Compound & Space group & System & Functional & Remark & Result \\
\hline
tetragonal CrGaAl2 & I4/mmm & cobalt dopant on a chromium site (CoCr), 1 out of 8 & DFT (PBEsol) & - & density of states N(E) averaged over approximately EF ± 0.4 eV 0.366 states/eV per atom; spin polarization near EF 19.99 %; cell spin magnetic moment 0.863 μB; maximum local spin moment 1.978 μB \\
1T-vanadium(IV) telluride & - & antimony dopant on a vanadium site (Sb_{V}), 1 out of 9 & r2SCAN+D3(BJ) & - & density of states N(E) averaged over approximately EF ± 0.4 eV 0.638 states/eV per atom; spin polarization near EF 47.57 %; cell spin magnetic moment 11.97 μB; maximum local spin moment 1.832 μB \\
monoclinic In6GaBi2 (0 0 1) surface & C2/m & 7.9 Å slab & r2SCAN+D4+SOC & doubtful: it includes the strain energy of another functional's geometry & γ_surf 0.4 J m⁻² \\
hexagonal Mg3Y3AuCu2 (10-10) surface & P-62m & 19.2 Å slab & hybrid DFT (HSE06) & - & work function Φ 3.1 eV \\
Ti3GaC & Cmcm & - & DFT (r2SCAN) & - & V/N 14 Å3/atom \\
AgIn5 & - & (110)-cut slab, thickness of about 9 Å, with substitution of the outermost In by Zn & DFT (r2SCAN) & doubtful & density of states N(E) averaged over approximately EF ± 0.2 eV 0.367 states/eV per atom \\
hexagonal AgIn & P6/mmm & - & OFR2 & - & density of states N(E) averaged over approximately EF ± 0.2 eV 0.382 states/eV per atom \\
monoclinic ordered In0.75Ga0.25Se0.75S0.25 & Pm & 2D sheet, 1 ML & HSE06+D3(BJ) & doubtful & EA 3.9 eV \\
cubic hafnium vanadate & Pa-3 & germanium dopant on a vanadium site (Ge_{V}), 1 out of 8 & hybrid DFT (HSE06) & - & ΔE_sub 5.8 eV \\
tetragonal ScNi2Ag & P4/mmm & lutetium dopant on a scandium site (LuSc), 25% Lu substitution & DFT (PBEsol) & doubtful: differences from other cells or methods may come from unequal k-meshes, smearings or other settings & density of states N(E) averaged over approximately EF ± 0.4 eV 0.391 states/eV per atom \\
tetragonal Hf5BN4 & I4/m & selenium dopant on a nitrogen site (SeN), 1 out of 12 & DFT (PBEsol) & - & density of states N(E) averaged over approximately EF ± 0.4 eV 0.269 states/eV per atom \\
GeTe & R-3m & sheet, 2 layers & MS1 & - & valence band maximum below the vacuum level 4.2 eV \\
cubic CuGaGe & F-43m & aluminum dopant on a gallium site (AlGa), 1 out of 8 & DFT (LDA) & - & density of states N(E) averaged over approximately EF ± 0.4 eV 0.324 states/eV per atom \\
monoclinic Zr2CoNi & P2_1/m & - & rVV10 & - & theoretical band gap Eg 0.0 eV \\
tetragonal Sr2MgIr4Ge3 & P-4m2 & - & r2SCAN+SOC & - & density of states N(E) averaged over approximately EF ± 0.4 eV 0.375 states/eV per atom \\
Ti2PSb & P63/mmc & - & DFT (PBEsol) & - & density of states N(E) averaged over approximately EF ± 0.4 eV 0.466 states/eV per atom \\
tetragonal V2MoRu3 & P4/mmm & neutral vanadium-on-ruthenium antisite defect (14-fold site), periodic cell with 24 atoms & hybrid DFT (HSE06) & - & density of states N(E) averaged over approximately EF ± 0.4 eV 0.526 states/eV per atom \\
trigonal Pt2Ni3Sn4 & P3m1 & - & DFT (r2SCAN) & - & a-axis length 4.166 Å; unit-cell parameter c 10.44 Å \\
tetragonal LaNiRhSn2 & P4/nmm & - & DFT (PBEsol) & - & E_f -0.7 eV/atom \\
monoclinic Ca4IrCu & C2/c & - & optB88-vdW & doubtful: it includes the strain energy of another functional's geometry & E_f -0.3 eV/atom \\
TiRh2Si & I4/mmm & (100) surface, 3.9 Å film & hybrid DFT (HSE06) & - & density of states N(E) averaged over approximately EF ± 0.2 eV 0.590 states/eV per atom \\
Sr2MgAu & - & (110)-cut slab, ~8 Å thick, indexed on the ordered crystal's axes, outermost Au replaced by Pt & hybrid DFT (HSE06) & - & work function Φ 2.5 eV \\
hexagonal IrAl2 & P-62m & - & r2SCAN+SOC & doubtful: it includes the strain energy of another functional's geometry & E_f -0.8 eV/atom \\
GdRuO4 & P21/c & (001) surface, 3.6 Å film & hybrid DFT (HSE06) & not the ground state & valence band maximum below the vacuum level 5.6 eV \\